Crystal & Space group & Theory & Remark & Enthalpy of mixing ΔH$_{mix}$ from the Fd$\bar{3}$m end members TaCo$_{2}$ and TaRu$_{2}$ [meV per atom] \\
\hline
TaCoRu & Imma & DFT (r2SCAN) & doubtful: it includes the strain energy of another functional's geometry & 8.484 \\